Computed values

Crystal & Case & Theory & min. Ru-Al bond distance [Å] & d_max(Ru–Al) [Å] & Lower end of the Ru–Ru bond-length range [Å] & d_max(Ru–Ru) [Å] & Surface–adsorbate Ru–N bond length [Å] \\
\hline
bare RuAl(110) & surface Ru atom (bonded to 6 Al and 4 Ru, and to N of the adsorbate; 0.1 Å above the adsorbate-free surface's top heavy atom; one of 2 alike) beside intact adsorbed N2H4, coverage 1.00 per nm² & r2SCAN+rVV10 & 2.58 & 2.69 & 2.86 & 3.05 & 2.21 \\